Calculated properties

[r2SCAN+rVV10] AgCu7 (P4/mmm, no. 123): formation energy = 0.1 eV/atom
[MACE-MPA-0 (machine-learned potential)] CdZnTe2 (P3m1): formation energy = -0.5 eV/atom
[DFT-PBEsol] ordered Al0.75Ga0.25Sb (P-43m, no. 215): formation energy = -0.1 eV/atom
[DFT (LDA)] ordered Zn0.75Cd0.25S (P-43m, no. 215) (remark: doubtful: it includes the strain energy of another functional's geometry): formation energy = -0.8 eV/atom